DFT results

Q: What does r2SCAN meta-GGA give for Hf3Ru2Zn (P4/mmm)?
A: The ⟨ε2^inter⟩ (800–2500 nm) is 32.

Q: What does r2SCAN meta-GGA give for the Y-Rh-Au compound Y2RhAu (P4/mmm)?
A: The modulus of elasticity in shear is 32.4 GPa, the tensile modulus is 88.0 GPa, the ν is 0.36, the calculated density is 9.22 g/cm^3, the bulk modulus (K) is 104 GPa and the A^U is 0.03.

Q: What does r2SCAN meta-GGA give for Ta2Mo9 (C2/m)?
A: The L* (CIELAB colour) is 81, the CIELAB a* is 1, the b* is 1 and the chroma in the CIE L*a*b* colour space is 1.

Q: What does r2SCAN+rVV10 give for the cesium thallium yttrium bromide Cs2TlYBr6 (P21/c)?
A: The bromine 4p occupation number per atom is 5.5 and the normalized first moment of the occupied Br 4p projected density of states about the VBM is -1.48 eV.

Q: What does r2SCAN meta-GGA give for UNiPN (P4/nmm)?
A: The nearest-neighbour bond length d(Ni–P) is 2.24 Å and the nearest-neighbour bond length d(U–N) is 2.24 Å.

Task: estimate the r2SCAN meta-GGA result for La5Y3S8 (R-3m).
Answer: plasma frequency 5.14 eV, root-mean-square Fermi velocity 6.64 ×10⁵ m/s, product of electrical resistivity ρ and carrier mean free path λ 13.4 ×10⁻¹⁶ Ω m², minimum plasma frequency 5.10 eV, plasma frequency along the direction where it is highest 5.20 eV and ρ0λ along the best axis 12.8 ×10⁻¹⁶ Ω m²

Q: What does r2SCAN meta-GGA give for the Y-In-Al compound Y5InAl2 (I4/mcm)?
A: The V/N is 27.9 Å³/atom.

Task: estimate the r2SCAN meta-GGA result for the Zr-Cu-Ga compound Zr2CuGa2 (P4/mbm).
Answer: Cu NQCC (absolute value) 12.1 MHz, highest NQR transition frequency for Cu 6.06 MHz, Ga-site Vzz -6.20 ×10²¹ V/m², asymmetry parameter of the electric field gradient at Ga 0.14, Ga NQCC (absolute value) 25.6 MHz and highest NQR transition frequency for Ga 12.9 MHz

Q: What does r2SCAN meta-GGA give for the barium strontium rhodium oxide Ba2SrRhO6 (C2/m)?
A: The E_form is -2.18 eV per atom.

Q: What does r2SCAN meta-GGA give for the Th-Ir-Zn compound ThIr2Zn2 (P4/mmm)?
A: The real part ε1 of the complex permittivity for 633 nm light is 1.7 and the absorptive part ε2 of the complex permittivity for 633 nm light is 31.

Q: What does r2SCAN+rVV10 give for the 121Sb Mössbauer spectrum of Y4SbSe3 (Cmmm)?
A: The Sb IS vs. InSb is 1.78 mm/s, the electric quadrupole interaction parameter eQV_zz for antimony is -0.35 mm/s, the Sb-site Vzz is 0.80 ×10²¹ V/m² and the asymmetry parameter of the electric field gradient at Sb is 0.86.

Task: estimate the r2SCAN meta-GGA result for the sodium hafnium rhenium oxide Na2HfReO6 (I4/m).
Answer: site-projected magnetic moment of Re 0.15 Bohr magnetons